[HSEsol] Al2BeSb2Te in Imm2: cell volume per atom = 26.5 A^3/atom